First-principles data

intermetallic Co3Ni2 [R-3m] / DFT-r2SCAN / real part of the relative permittivity at 633 nm: -11 / imaginary part of the dielectric constant at a wavelength of 633 nm: 21